Relaxed structures from a DFT study of interstitial H at the As core of the 90° Shockley partial in AlAs (F-43m)

They can include metastable forms and reference structures, such as a clean host or a free molecule. Learned potentials proposed many of the starting structures, and made any amorphous part.

The defect in the dipole's cell (Al288As288H, charge -2, net moment 1 μB), relaxed in r2SCAN:
577
Lattice="19.6482 -19.728 0.0167 22.0094 19.728 -0.0284 0 0 16.0645" pbc="T T T"
As 20.455 -16.858 0.04
Al 22.748 -16.03 0.034
As 15.702 -13.553 0.029
As 22.64 -13.57 0.018
Al 18.026 -12.73 0.027
As 10.994 -10.27 0.032
As 17.985 -10.266 0.017
Al 13.329 -9.425 0.007
Al 20.308 -9.448 0.01
As 20.335 -6.986 0.005
Al 29.491 -6.284 0
Al 8.611 -6.13 0.028
Al 15.716 -6.145 0.004
As 8.522 -3.674 0.032
Al 3.822 -2.871 0.033
Al 18.204 -2.865 -0.003
As 38.226 -0.419 0.038
Al 7.943 0.399 0.05
Al 37.863 3.705 0.003
Al 16.693 3.769 -0.007
As 30.665 6.101 0.016
As 16.758 6.211 -0.003
As 23.64 6.169 -0.008
Al 19.052 7.019 -0.006
Al 25.973 6.977 -0.007
Al 32.999 6.968 -0.016
As 26.003 9.443 0.001
As 19.064 9.471 0.002
Al 14.455 10.25 0.009
Al 21.367 10.289 -0.002
Al 28.33 10.27 0.011
As 14.417 12.692 0.038
As 21.323 12.745 0.005
As 28.302 12.737 0.004
Al 16.693 13.56 0.018
Al 23.631 13.564 0.003
As 23.523 16.02 0.005
Al 18.858 16.851 0.019
As 36.232 -3.717 0.059
Al 31.771 -2.978 0.077
As 31.462 -0.614 0.05
As 3.477 -0.422 0.102
Al 35.845 0.314 0.15
Al 1.147 0.413 0.06
Al 13.978 0.62 0.251
Al 11.657 0.608 1.366
As 12.258 -3.58 1.867
Al 24.365 0.41 1.917
As 10.978 2.934 1.926
Al 19.311 -16.021 2.049
As 19.187 -13.56 2.034
As 26.077 -13.53 1.996
Al 14.533 -12.721 2.041
Al 21.496 -12.742 2.026
As 14.491 -10.251 2.027
As 21.45 -10.283 2.017
As 28.344 -10.281 1.99
Al 23.756 -9.459 2.011
Al 30.662 -9.517 1.998
Al 9.828 -9.407 2.043
Al 16.83 -9.435 2.027
As 30.646 -7.091 1.993
As 16.856 -6.968 2.026
As 23.768 -7.006 2.005
As 9.842 -6.914 2.034
Al 19.194 -6.154 2.015
Al 26.077 -6.208 1.994
Al 12.191 -6.063 1.962
As 26.143 -3.755 1.984
As 5.039 -3.677 2.048
As 19.321 -3.693 2.015
Al 28.45 -2.981 1.975
Al 21.662 -2.859 1.993
Al 14.699 -2.815 1.989
As 28.69 -0.532 1.964
As 22.005 -0.409 1.982
Al 17.54 0.415 2.027
Al 39.356 0.412 2.03
As 4.243 2.865 2.021
As 17.77 2.876 2.001
As 24.692 2.866 1.979
Al 20.072 3.714 2
Al 27.065 3.654 1.974
Al 6.503 3.752 1.975
Al 13.243 3.8 1.969
Al 34.725 3.771 2.038
As 27.147 6.131 1.996
As 34.18 6.15 2.023
As 13.304 6.234 1.998
As 20.179 6.175 2.003
Al 29.491 6.943 2.03
Al 8.726 7.01 1.957
Al 15.608 7.006 2.003
Al 22.492 7.001 2.002
As 15.611 9.448 2.011
As 29.519 9.434 2.019
As 22.523 9.463 2.008
Al 17.903 10.283 2.009
Al 24.841 10.285 2.009
As 17.856 12.734 2.017
As 24.812 12.749 2.014
Al 20.15 13.559 2.013
Al 27.133 13.587 2.016
As 20.038 16.012 2.015
Al 22.326 16.845 2.011
As 22.03 19.302 2.019
As 17.005 -16.85 2.054
Al 32.918 -6.214 2.063
As 32.87 -3.772 2.112
Al 7.363 -2.797 2.075
Al 35.107 -2.799 2.067
As 15.269 -0.422 2.063
As 34.589 -0.416 2.087
Al 4.669 0.419 2.084
As 31.372 2.628 2.091
H 32.921 2.726 2.093
As 7.047 -0.347 2.195
Al 31.047 0.152 2.242
As 11.798 -0.391 3.679
Al 11.202 -2.762 3.937
Al 35.929 0.336 3.928
Al 27.648 0.37 3.926
Al 22.758 -16.03 4.048
As 15.708 -13.553 4.049
As 22.641 -13.572 4.034
Al 18.031 -12.731 4.042
Al 24.938 -12.747 4.02
As 10.994 -10.279 4.046
As 17.989 -10.27 4.032
As 24.888 -10.297 4.015
Al 20.309 -9.453 4.026
Al 27.192 -9.501 4.001
Al 13.32 -9.4 4.032
As 27.179 -7.066 4.001
As 20.335 -6.993 4.019
As 13.336 -6.911 4.004
Al 29.498 -6.347 3.998
Al 22.65 -6.165 4.011
Al 15.695 -6.12 4.033
Al 8.685 -6.014 4.045
As 29.481 -3.938 3.966
As 15.796 -3.654 4.039
As 22.761 -3.708 4.005
As 36.263 -3.723 4.041
Al 3.797 -2.878 4.046
Al 25.08 -2.891 3.992
Al 18.178 -2.848 4.02
As 3.465 -0.425 4.043
As 25.341 -0.434 3.986
As 38.284 -0.42 4.048
Al 1.142 0.414 4.042
Al 14.093 0.394 4.037
Al 20.904 0.425 4.018
As 28.174 2.813 4.026
As 14.331 2.866 3.962
As 21.207 2.879 4.004
As 7.577 3.009 4.009
Al 16.626 3.698 4
Al 23.541 3.706 3.991
Al 37.87 3.709 4.049
Al 9.877 3.784 3.957
As 9.869 6.227 3.959
As 16.725 6.157 4.009
As 23.653 6.173 4.003
Al 12.166 7.02 4.001
Al 19.026 6.991 4.009
Al 25.985 6.991 4.003
As 19.049 9.448 4.015
As 12.158 9.453 4.004
As 26.026 9.466 4.011
Al 14.462 10.248 4.017
Al 21.353 10.277 4.016
Al 28.356 10.311 4.02
As 14.433 12.684 4.03
As 21.312 12.734 4.021
As 28.363 12.799 4.017
Al 16.706 13.556 4.026
Al 23.618 13.557 4.019
As 23.503 16.014 4.021
Al 18.884 16.849 4.028
As 20.46 -16.856 4.057
As 8.719 -3.498 4.053
As 18.564 -0.406 4.076
As 35.556 2.829 4.098
As 30.656 6.094 4.062
Al 32.998 6.958 4.061
Al 31.711 -3.064 4.155
Al 30.568 3.61 4.195
Al 8.062 0.611 4.286
As 31.21 -0.654 4.618
Al 10.38 0.603 5.393
As 28.918 -0.642 5.743
As 10.993 2.936 5.942
As 26.074 -13.529 6.043
Al 21.495 -12.743 6.044
As 21.45 -10.283 6.035
As 28.344 -10.282 6.011
As 14.497 -10.25 6.034
Al 23.757 -9.459 6.021
Al 30.655 -9.501 6.029
Al 16.831 -9.438 6.039
As 30.643 -7.071 6.028
As 16.864 -6.976 6.028
As 23.77 -7.006 6.019
As 9.842 -6.914 6.05
Al 19.198 -6.159 6.027
Al 26.084 -6.217 6.01
Al 12.188 -6.061 6.033
As 26.15 -3.766 5.999
As 5.014 -3.707 6.044
As 19.323 -3.702 6.019
As 12.248 -3.574 6.031
Al 28.47 -3.054 5.965
Al 21.66 -2.866 6.016
Al 35.123 -2.895 6.048
Al 7.325 -2.814 6.044
As 21.998 -0.417 6.025
As 34.886 -0.427 5.995
Al 24.311 0.434 6.003
As 4.231 2.87 6.047
As 17.745 2.873 6.013
As 24.664 2.884 6.013
Al 13.277 3.732 5.979
Al 20.061 3.703 6.008
Al 27.019 3.697 6.012
Al 6.502 3.751 6.042
As 13.3 6.183 5.995
As 20.173 6.167 6.015
As 27.136 6.164 6.019
Al 8.726 7.004 5.979
Al 15.597 6.993 6.015
Al 22.488 6.991 6.012
As 15.606 9.441 6.025
As 22.518 9.453 6.021
As 29.513 9.457 6.034
Al 17.901 10.273 6.023
Al 24.837 10.273 6.021
As 17.859 12.724 6.029
As 24.802 12.734 6.024
Al 20.152 13.561 6.032
Al 27.121 13.565 6.02
As 20.045 16.016 6.039
Al 22.333 16.851 6.036
As 22.069 19.314 6.045
As 17.005 -16.85 6.092
Al 19.311 -16.023 6.071
As 19.185 -13.561 6.054
Al 14.531 -12.721 6.056
Al 9.831 -9.407 6.054
Al 32.945 -6.279 6.066
As 32.907 -3.854 6.108
Al 14.659 -2.791 6.066
As 6.765 -0.414 6.116
Al 4.493 0.408 6.088
Al 17.371 0.426 6.07
Al 39.376 0.418 6.056
As 31.97 2.822 6.114
Al 34.304 3.697 6.076
As 34.215 6.163 6.051
Al 29.483 6.976 6.053
As 14.987 -0.345 6.187
Al 32.581 0.406 6.321
As 10.232 -0.408 7.689
Al 10.838 -2.787 7.946
As 25.534 -0.42 7.929
Al 27.935 0.393 7.852
Al 24.932 -12.705 8.037
As 24.897 -10.26 8.032
Al 27.208 -9.468 8.018
Al 13.326 -9.429 8.047
Al 20.305 -9.45 8.043
As 13.365 -6.955 8.019
As 20.336 -6.987 8.038
As 27.213 -7.023 8.02
Al 22.658 -6.16 8.029
Al 29.524 -6.246 8.031
Al 15.714 -6.146 8.039
As 29.56 -3.804 8.01
As 15.843 -3.69 8.031
As 22.782 -3.697 8.021
Al 18.201 -2.865 8.033
Al 25.11 -2.868 8.002
As 18.567 -0.422 8.026
Al 20.882 0.429 8.016
As 28.251 2.843 7.973
As 7.641 2.874 8.022
As 21.19 2.883 8.023
As 14.411 3.017 8.014
Al 23.523 3.714 8.021
Al 9.894 3.767 7.956
Al 16.691 3.771 8.024
As 9.864 6.208 7.982
As 16.756 6.213 8.026
As 23.637 6.174 8.027
Al 12.17 6.987 8.004
Al 19.051 7.021 8.026
Al 25.971 6.984 8.032
As 12.161 9.423 8.008
As 26.001 9.449 8.035
As 19.062 9.472 8.033
Al 14.461 10.236 8.039
Al 21.366 10.289 8.032
Al 28.328 10.274 8.045
As 21.322 12.745 8.039
As 28.301 12.74 8.036
Al 16.706 13.535 8.037
Al 23.63 13.564 8.037
As 23.522 16.02 8.041
Al 18.871 16.846 8.045
As 20.46 -16.857 8.081
Al 22.752 -16.026 8.069
As 15.692 -13.56 8.067
As 22.645 -13.565 8.053
Al 18.016 -12.736 8.062
As 10.993 -10.27 8.066
As 17.982 -10.27 8.051
Al 8.61 -6.128 8.061
As 8.521 -3.672 8.064
As 36.254 -3.746 8.058
Al 31.858 -3.017 8.142
Al 3.822 -2.871 8.067
As 3.479 -0.422 8.139
As 38.259 -0.422 8.054
Al 35.902 0.348 8.078
Al 1.151 0.414 8.102
Al 7.942 0.399 8.084
As 35.487 2.823 8.07
Al 30.658 3.614 8.083
Al 37.803 3.698 8.061
As 30.66 6.106 8.05
Al 32.997 6.964 8.058
As 14.428 12.674 8.069
Al 13.977 0.62 8.284
As 32.259 -0.645 8.468
Al 11.657 0.608 9.398
As 12.257 -3.578 9.899
As 28.779 -0.481 9.92
As 26.078 -13.528 10.028
As 21.455 -10.279 10.049
As 28.344 -10.28 10.023
Al 23.762 -9.45 10.043
Al 30.66 -9.519 10.029
As 30.647 -7.093 10.026
As 23.783 -6.995 10.035
Al 19.191 -6.158 10.047
Al 26.094 -6.188 10.025
Al 12.191 -6.062 9.995
As 19.322 -3.695 10.047
As 26.18 -3.73 10.012
Al 21.664 -2.858 10.026
Al 28.493 -2.94 10.008
Al 14.698 -2.814 10.022
As 34.738 -0.507 10.032
As 22.013 -0.408 10.011
Al 24.374 0.42 9.956
As 10.978 2.933 9.958
As 17.766 2.879 10.034
As 24.699 2.873 10.01
Al 20.067 3.718 10.035
Al 27.077 3.659 10.013
Al 6.506 3.753 10.008
Al 13.243 3.798 10.001
As 27.148 6.137 10.029
As 13.305 6.232 10.03
As 20.177 6.179 10.037
Al 8.726 7.011 9.989
Al 15.609 7.002 10.037
Al 22.49 7.004 10.037
As 15.613 9.443 10.047
As 22.521 9.465 10.043
Al 17.904 10.28 10.044
Al 24.84 10.287 10.045
As 24.811 12.751 10.049
Al 20.149 13.559 10.048
Al 27.132 13.588 10.05
Al 22.322 16.846 10.046
As 16.992 -16.85 10.086
Al 19.299 -16.021 10.081
As 19.186 -13.56 10.066
Al 14.483 -12.767 10.073
Al 21.495 -12.739 10.058
As 14.479 -10.281 10.059
Al 9.83 -9.402 10.075
Al 16.815 -9.448 10.059
As 16.853 -6.978 10.058
As 9.842 -6.909 10.066
Al 32.934 -6.271 10.109
As 5.038 -3.677 10.082
Al 35.139 -2.91 10.082
Al 7.362 -2.797 10.109
As 15.267 -0.421 10.097
Al 4.669 0.419 10.12
Al 17.538 0.418 10.063
Al 39.341 0.417 10.068
As 31.777 2.757 10.117
As 4.247 2.865 10.054
Al 34.214 3.552 10.072
As 34.16 6.068 10.052
Al 29.493 6.953 10.063
As 29.518 9.443 10.05
As 17.856 12.731 10.053
As 20.034 16.013 10.053
As 22.018 19.303 10.056
As 32.897 -3.845 10.176
As 7.046 -0.347 10.229
Al 31.07 0.358 10.286
As 11.798 -0.391 11.712
Al 27.707 0.379 11.912
As 24.89 -10.294 12.047
Al 27.194 -9.494 12.033
As 27.184 -7.057 12.032
As 20.338 -6.994 12.049
As 13.337 -6.911 12.034
Al 29.501 -6.331 12.029
Al 22.654 -6.162 12.04
As 29.497 -3.918 11.997
As 22.773 -3.704 12.032
Al 25.095 -2.882 12.019
Al 11.202 -2.761 11.969
As 25.386 -0.427 12.002
Al 20.911 0.425 12.05
Al 35.865 0.381 12.027
As 28.222 2.819 12.038
As 14.33 2.867 11.996
As 21.208 2.88 12.034
As 7.578 3.009 12.041
Al 16.625 3.699 12.035
Al 23.542 3.705 12.022
Al 9.877 3.782 11.989
As 9.869 6.226 11.991
As 16.725 6.158 12.044
As 23.654 6.172 12.036
Al 12.165 7.018 12.033
Al 19.025 6.993 12.045
Al 25.988 6.989 12.037
As 12.157 9.449 12.034
As 26.027 9.464 12.045
As 28.363 12.8 12.05
As 20.463 -16.856 12.083
Al 22.759 -16.029 12.078
As 15.696 -13.563 12.074
As 22.641 -13.571 12.065
Al 18.018 -12.739 12.071
Al 24.939 -12.745 12.052
As 10.995 -10.276 12.075
As 17.985 -10.275 12.062
Al 20.306 -9.454 12.055
Al 13.319 -9.402 12.056
Al 15.695 -6.121 12.063
Al 8.685 -6.013 12.078
As 15.797 -3.654 12.07
As 36.261 -3.738 12.101
As 8.719 -3.498 12.086
Al 3.794 -2.878 12.08
Al 18.179 -2.848 12.051
As 3.457 -0.425 12.077
As 18.569 -0.405 12.107
As 38.232 -0.417 12.071
Al 1.131 0.413 12.079
Al 14.092 0.395 12.071
As 35.486 2.845 12.072
Al 30.641 3.607 12.113
Al 37.806 3.697 12.055
As 30.655 6.1 12.087
Al 32.996 6.957 12.05
As 19.046 9.452 12.053
Al 14.464 10.232 12.058
Al 21.352 10.279 12.051
Al 28.356 10.312 12.052
As 14.439 12.663 12.085
As 21.309 12.737 12.058
Al 16.708 13.542 12.069
Al 23.616 13.558 12.054
As 23.5 16.015 12.056
Al 18.875 16.853 12.064
Al 31.727 -3.03 12.172
Al 8.063 0.611 12.319
As 31.242 -0.613 12.556
Al 10.38 0.604 13.426
As 28.917 -0.635 13.763
As 28.341 -10.285 14.041
As 23.768 -7.006 14.048
Al 26.08 -6.213 14.04
As 26.15 -3.762 14.028
As 19.328 -3.701 14.048
Al 28.474 -3.049 14.004
Al 21.667 -2.866 14.043
As 22.018 -0.418 14.049
Al 24.341 0.423 14.032
As 10.993 2.936 13.976
As 17.746 2.872 14.046
As 24.673 2.876 14.035
Al 13.277 3.733 14.013
Al 20.063 3.702 14.04
Al 27.032 3.677 14.02
As 13.3 6.183 14.028
As 20.174 6.166 14.048
Al 8.725 7.003 14.009
Al 22.489 6.99 14.044
As 17.001 -16.853 14.084
Al 19.308 -16.026 14.09
As 19.182 -13.563 14.081
As 26.073 -13.531 14.074
Al 14.534 -12.718 14.078
Al 21.492 -12.745 14.074
As 21.448 -10.284 14.065
As 14.499 -10.247 14.062
Al 23.754 -9.459 14.052
Al 30.652 -9.502 14.057
Al 9.831 -9.408 14.08
Al 16.833 -9.436 14.068
As 30.634 -7.074 14.058
As 16.866 -6.975 14.058
As 9.842 -6.915 14.082
Al 32.93 -6.267 14.1
Al 19.2 -6.158 14.056
Al 12.189 -6.061 14.062
As 32.88 -3.841 14.144
As 5.015 -3.708 14.076
As 12.249 -3.574 14.062
Al 35.101 -2.901 14.102
Al 7.326 -2.814 14.077
Al 14.66 -2.791 14.097
As 6.766 -0.415 14.148
As 34.869 -0.434 14.086
Al 4.494 0.408 14.118
Al 17.374 0.425 14.101
Al 39.336 0.412 14.089
As 31.977 2.831 14.109
As 4.231 2.87 14.077
Al 6.501 3.75 14.074
Al 34.297 3.708 14.072
As 27.141 6.15 14.051
As 34.218 6.172 14.059
Al 15.598 6.992 14.053
Al 29.484 6.972 14.074
As 15.607 9.438 14.068
As 22.519 9.452 14.053
As 29.514 9.455 14.066
Al 17.899 10.278 14.063
Al 24.838 10.271 14.053
As 17.855 12.73 14.079
As 24.802 12.733 14.056
Al 20.147 13.566 14.068
Al 27.121 13.565 14.053
As 20.036 16.022 14.076
Al 22.326 16.854 14.069
As 22.043 19.314 14.076
As 14.989 -0.345 14.219
Al 32.575 0.409 14.31
As 10.232 -0.409 15.721
Al 27.989 0.333 15.886
Al 27.195 -9.487 16.049
As 13.366 -6.952 16.049
As 29.512 -3.866 16.047
Al 25.103 -2.864 16.032
Al 10.839 -2.788 15.978
As 25.541 -0.425 15.973
Al 20.892 0.425 16.039
As 28.224 2.81 16
As 35.546 2.819 16.044
As 14.412 3.017 16.047
Al 30.592 3.614 15.999
Al 23.53 3.707 16.045
Al 9.894 3.768 15.989
As 9.864 6.21 16.013
Al 12.169 6.991 16.036
As 12.159 9.427 16.039
Al 24.927 -12.714 16.068
As 24.886 -10.272 16.063
As 27.184 -7.05 16.052
Al 22.655 -6.162 16.059
As 15.845 -3.689 16.062
As 22.778 -3.7 16.052
As 18.573 -0.423 16.054
As 7.641 2.874 16.054
As 21.195 2.879 16.051
